Calculated properties

PET-OMAD-S (machine-learned potential) run on ordered Sc0.875Ga0.125N (P4/mmm, no. 123) finished: formation energy from the elements = -1.84 eV/atom
r2SCAN run on BeZnHgTe3 (Cc) finished: formation energy from the elements = -0.39 eV/atom
RPA@r2SCAN run on Nb2TaCN2 (Amm2, no. 38) finished: formation energy from the elements = -0.94 eV/atom
HSE06 run on Al3AuCa3Ge2 (P-62m, no. 189) (remark: doubtful: it includes the strain energy of another functional's geometry) finished: formation energy from the elements = -0.64 eV/atom
PBEsol run on CeSeH (P63/mmc, no. 194) finished: formation energy from the elements = -1.37 eV/atom
PBEsol run on BaSrIn2 (P4/mmm) finished: formation energy from the elements = -0.45 eV/atom
PBEsol run on CuBa2O2F (R-3m, no. 166) finished: formation energy from the elements = -2.40 eV/atom
optPBE-vdW run on BaZn2GeSn (I4mm) finished: formation energy from the elements = -0.41 eV/atom
r2SCAN run on AuMoZr2 (Fm-3m, no. 225) finished: formation energy from the elements = -0.27 eV/atom
PBEsol run on K2NiBr5 (I4mm) finished: formation energy from the elements = -1.15 eV/atom
PBEsol run on MgRh5 (Cmmm, no. 65) finished: formation energy from the elements = -0.09 eV/atom
MACE-MPA-0 (machine-learned potential) run on Rb4HClBr2 (P2/m, no. 10) finished: formation energy from the elements = -1.50 eV/atom
RPA@r2SCAN run on MgNaAs (F-43m, no. 216) finished: formation energy from the elements = -0.72 eV/atom
r2SCAN+D3(BJ)-ATM run on Rb2MgGeO4 (I-4) finished: formation energy from the elements = -2.22 eV/atom
LAK run on NbPb2ScO6 (Amm2, no. 38) (remark: doubtful: it includes the strain energy of another functional's geometry) finished: formation energy from the elements = -2.60 eV/atom
HSE06 run on HgCu2SiSTe2Se (Cm, no. 8) finished: formation energy from the elements = -0.33 eV/atom
LDA run on ordered Mg0.6Zn0.4S (R-3m, no. 166) finished: formation energy from the elements = -1.27 eV/atom
HSE06 run on ZnAu2Pd (I-4m2, no. 119) finished: formation energy from the elements = -0.34 eV/atom
PET-OMat-S (machine-learned potential) run on Cd2MgSe2Te (Cm, no. 8) finished: formation energy from the elements = -0.75 eV/atom
PBEsol run on Ta4Sr2Ca5BaO18 (P-6, no. 174) finished: formation energy from the elements = -3.10 eV/atom
PBEsol run on SnMg7 (Fm-3m, no. 225) finished: formation energy from the elements = -0.06 eV/atom
PBEsol run on CuMo2Ti (F-43m, no. 216) finished: formation energy from the elements = 0.06 eV/atom
PBEsol run on TiZrZn2N4 (P2/m, no. 10) finished: formation energy from the elements = -0.87 eV/atom
PBEsol run on LaPdGaZn (R3m) finished: formation energy from the elements = -0.60 eV/atom
LDA run on AlGa3N3As (Cm) (remark: doubtful: it includes the strain energy of another functional's geometry) finished: formation energy from the elements = -0.55 eV/atom
HSE06 run on B3GaAlSb5 (R3m) finished: formation energy from the elements = 0.27 eV/atom
LDA run on InNiPtHf (F-43m, no. 216) (remark: doubtful: it includes the strain energy of another functional's geometry) finished: formation energy from the elements = -0.65 eV/atom
PBEsol run on SnNi4La (Cmmm, no. 65) finished: formation energy from the elements = -0.38 eV/atom
HSE06 run on Al3Cu3NbMo (P4mm, no. 99) finished: formation energy from the elements = -0.02 eV/atom
SCAN+rVV10 run on AgKF6 (R-3m, no. 166) finished: formation energy from the elements = -1.55 eV/atom
r2SCAN run on Sn2NiMn5N2 (I4/mmm, no. 139) finished: formation energy from the elements = -0.23 eV/atom
LDA run on AlIn3As2Sb2 (Cmm2, no. 35) finished: formation energy from the elements = -0.18 eV/atom